First-principles data

crystal  case  method  remark  Ru 3d5/2 relative binding energy (substrate line set to zero) [eV]
bare, unpassivated (110) RuAl  surface Ru atom (bonded to H, 6 Al and 4 Ru, and to Al of the adsorbate; 0.1 Å above the adsorbate-free surface's top heavy atom; one of 2 alike) beside intact adsorbed AlH3(NMe3), surface coverage 1.00 nm⁻²  PBEsol ΔSCF on r2SCAN+rVV10 geometries  its lab check passed, but had no case like this; partly dissociated, with a bond stretched by over 18%  0.26